We ran PBE+D3(BJ) on Mo3ReS8 (P-6m2) (+2% biaxial strain in the (0001) plane) and found that its lattice parameter a is 3.209 angstrom, its cell parameter along the c axis is 23.77 angstrom, its mass per unit volume is 5.723 g cm⁻³, its average nearest-neighbor distance ⟨d_NN⟩ is 2.407 angstrom, its minimum first-shell coordination distance d_min of S is 2.389 angstrom and its longest center-to-vertex distance in the S coordination polyhedron is 2.413 angstrom.

When Mn2Fe2Co (Cm) (under biaxial strain of +1.2% in the (001) plane) is calculated with PBEsol (remark: doubtful), the lattice parameter a is 8.164 angstrom, the length of lattice vector b is 2.444 angstrom, the cell parameter along the c axis is 5.960 angstrom, the mass per unit volume is 9.037 g cm⁻³, the average nearest-neighbor distance ⟨d_NN⟩ is 2.424 angstrom and the minimum first-shell coordination distance d_min of Fe is 2.415 angstrom.

In experiments on RbZnF3 (Pm-3m), a = 4.11 Å (cubic perovskite, low-temperature phase). When cubic perovskite RbZnF3 is calculated with PBEsol, the lattice parameter a is 4.104 angstrom, the mass per unit volume is 4.992 g cm⁻³ and the average nearest-neighbor distance ⟨d_NN⟩ is 2.222 angstrom.

We ran PBE on Ag2InSbO5 (P4mm) and found that its lattice parameter a is 4.017 angstrom, its cell parameter along the c axis is 8.351 angstrom, its mass per unit volume is 6.558 g cm⁻³ and its average nearest-neighbor distance ⟨d_NN⟩ is 2.153 angstrom.

When AgInBr2 (P-3m1) (+3% biaxial strain in the (0001) plane) is calculated with PBE, the lattice parameter a is 4.451 angstrom, the cell parameter along the c axis is 7.252 angstrom, the mass per unit volume is 5.104 g cm⁻³, the average nearest-neighbor distance ⟨d_NN⟩ is 3.064 angstrom, the minimum first-shell coordination distance d_min of Br is 2.971 angstrom and the longest center-to-vertex distance in the Br coordination polyhedron is 2.971 angstrom.

When Ta4N5 (I4/m) is measured, a = 6.84, c = 4.241 Å (tetragonal). When Ta4N5 (I4/m) is calculated with PBE, the lattice parameter a is 6.892 angstrom, the cell parameter along the c axis is 4.295 angstrom, the mass per unit volume is 12.92 g cm⁻³ and the average nearest-neighbor distance ⟨d_NN⟩ is 2.117 angstrom.

We ran PBE on Cu2InGaSe4 (I-42m) (under uniaxial strain of +2.25% in the [001] direction) and found that its lattice parameter a is 5.739 angstrom, its cell parameter along the c axis is 11.76 angstrom, its mass per unit volume is 5.381 g cm⁻³, its average nearest-neighbor distance ⟨d_NN⟩ is 2.477 angstrom, its minimum first-shell coordination distance d_min of In is 2.653 angstrom and its longest center-to-vertex distance in the In coordination polyhedron is 2.653 angstrom.

When TaNbO5 (Pm) (at 6 GPa) is calculated with r2SCAN, the lattice parameter a is 3.807 angstrom, the length of lattice vector b is 3.824 angstrom, the cell parameter along the c axis is 6.740 angstrom, the mass per unit volume is 6.233 g cm⁻³ and the average nearest-neighbor distance ⟨d_NN⟩ is 1.905 angstrom.

When SnO (black tetragonal, P4/nmm) is measured, the density is 6.32 g/cm³. We ran r²SCAN+rVV10 on SnO (Cmce) and found that its lattice parameter a is 4.522 angstrom, its length of lattice vector b is 5.149 angstrom, its cell parameter along the c axis is 12.11 angstrom, its mass per unit volume is 6.346 g cm⁻³ and its average nearest-neighbor distance ⟨d_NN⟩ is 2.142 angstrom.

We ran PBE on HfZrNb2O8 (P2/m) (+0.8% uniaxial strain along [001]) and found that its lattice parameter a is 6.156 angstrom, its length of lattice vector b is 3.558 angstrom, its cell parameter along the c axis is 6.243 angstrom, its mass per unit volume is 7.510 g cm⁻³, its average nearest-neighbor distance ⟨d_NN⟩ is 2.176 angstrom and its minimum first-shell coordination distance d_min of Nb is 2.165 angstrom.

When In2GaAlO6 (R3) (under biaxial strain of +3% in the (0001) plane) is calculated with PBEsol, the lattice parameter a is 5.325 angstrom, the cell parameter along the c axis is 13.69 angstrom, the mass per unit volume is 6.257 g cm⁻³, the average nearest-neighbor distance ⟨d_NN⟩ is 1.996 angstrom, the minimum first-shell coordination distance d_min of Ga is 1.990 angstrom and the longest center-to-vertex distance in the Ga coordination polyhedron is 2.107 angstrom.

We ran PBE+U on Ba2NiGaF9 (P21) and found that its lattice parameter a is 5.706 angstrom, its length of lattice vector b is 7.525 angstrom, its cell parameter along the c axis is 9.057 angstrom and its β (conventional cell) is 91.50 degrees.

We ran PBE on a nanosheet of SnSTe and found that its lattice parameter a is 3.897 angstrom, its length of lattice vector b is 6.745 angstrom, its average nearest-neighbor distance ⟨d_NN⟩ is 2.730 angstrom, its thickness between the outermost atoms is 10.53 angstrom, its minimum first-shell coordination distance d_min of Sn is 2.608 angstrom and its longest center-to-vertex distance in the Sn coordination polyhedron is 2.953 angstrom.

We ran r2SCAN on Ba3WS6 (Fm-3m) and found that its lattice parameter a is 10.51 angstrom, its mass per unit volume is 4.506 g cm⁻³ and its average nearest-neighbor distance ⟨d_NN⟩ is 2.689 angstrom.

We ran PBEsol on Cu2GaBSe4 (I-4) and found that its lattice parameter a is 5.383 angstrom, its cell parameter along the c axis is 10.44 angstrom, its mass per unit volume is 5.746 g cm⁻³ and its average nearest-neighbor distance ⟨d_NN⟩ is 2.197 angstrom.

When TiSiC2 (P3m1) is calculated with PBE, the lattice parameter a is 3.205 angstrom, the cell parameter along the c axis is 15.96 angstrom, the mass per unit volume is 3.508 g cm⁻³ and the average nearest-neighbor distance ⟨d_NN⟩ is 1.946 angstrom.